Formula	Symmetry	Method	Bulk modulus K [GPa]
rhombohedral Ag3 As2 K3	R-3m, No. 166	PBEsol	27
monoclinic Au6 Rh1 Zr2	C2/m, No. 12	PET-OMat-S (machine-learned potential)	143